Calculated properties

We ran HSE06 on the H-decorated V_N near the interface between Si3N4 and the polar Al0.25Ga0.75N surfaces (a-Si3N4/Al0.25Ga0.75N(000-1) N-face, interface 2, 1.4 Å into the a-Si3N4) (remark: one site in one model; the passivant doesn't stay bonded at the defect; its depth differs with its charge; not checked against measurements) and found that its E_b vs. free H atom (E_F = E_V of Al0.25Ga0.75N, positive when bound) is 5.92 eV and its H binding energy relative to the gas-phase atom (positive when bound, E_F midway between the VBM and CBM of Al0.25Ga0.75N) is 4.06 eV.

When an O atom (bonded to 4 Zn; to 5 Zn without the defect; 3.57 Å from the defect) at an O vacancy holding two H (charge 0; as two H on metals; the missing O was bonded to 1 Ga and 3 Zn; nearest metals Ga at 1.6 Å, Zn at 2.1 Å, Zn at 2.2 Å, Zn at 3.0 Å and Zn at 3.5 Å) in a-GaZnO (Ga:Zn = 1:5) is calculated with HSE06 on r²SCAN geometries (remark: such values missed their lab check; a learned potential made the glass; includes a lasting rearrangement of the glass), the ¹⁷O QCC (C_Q) is -3.10 MHz.

When SiH2(NEt2)2 adsorbed on Si0.5Ge0.5(100), with OH on each dimer's Si and H on its Ge, on alternate sides of the row (coverage 0.41 per nm², intact) is calculated with r²SCAN+rVV10 (remark: one random arrangement of the alloy), the shortest O-H···N hydrogen bond length, from surface H to acceptor N is 1.75 angstrom, the maximum adsorption-induced Si–N bond length change is 0.034 angstrom, the maximum adsorption-induced C–N bond length change is 0.022 angstrom and the maximum adsorption-induced Si–H bond length change is 0.011 angstrom.

We ran optB88-vdW on rev-vdW-DF2 geometries on an ordered monolayer of the alkyne C8H6 (R-C≡CH → RCC* + ½ H2, R = phenyl) on (111) face of bare nickel (3.21 molecules/nm², 1 per cell) (remark: not checked against measurements; uncertain by about 0.2 μB) and found that its ΔM_spin of the FM slab upon adsorption is -1.2 μB per molecule.

When the Ti-Si pair (Ti_Hf–Si_Hf) in ferroelectric orthorhombic hafnium oxide (charge +1, spin 1/2, about C1 symmetry, nucleus: Hf with 7 O at 2.00 to 2.58 Å, 2.58 Å from the atom with the most spin) is calculated with PBEsol on HSE06 geometries (remark: a lower, rearranged state exists; the electron may be partly the host's own), the Voronoi atomic spin population ρ is -0.003 electrons.

When a surface Pt atom (bonded to 9 Pt, and to C of the adsorbate; 0.2 Å above the adsorbate-free surface's top heavy atom) beside the adsorbed product of the step InMe3 → InMe2* + Me* on clean (111) surface of platinum (areal coverage of 0.94 per square nanometer) is calculated with PBEsol ΔSCF on r²SCAN+rVV10 geometries (remark: its lab check passed, but had no case like this; the program warned about the relaxation's electronic state; the product may have lower forms), the Pt 4f7/2 core-level binding energy (CLBE, Fermi-level reference, aligned to one measured peak) is 71.41 eV and the Pt 4f7/2 CLS relative to the substrate component is 0.35 eV.

We ran r2SCAN on a Sr atom occupying a Mg lattice site in magnesium aluminate spinel in Fd-3m, No. 227 and found that its r_min(Sr–O), charge state q = +1 is 2.18 angstrom and its off-center displacement of Sr (charge state +1) is 0.12 angstrom.

We ran PBE0-D3(BJ)//ωB97X-D3(BJ) on the gas-phase dissociative electron attachment e⁻ + Te(NEt2)(OH) → Te(NEt2) + OH⁻ (remark: not checked against measurements) and found that its thermochemical onset at 0 K is 1.03 eV.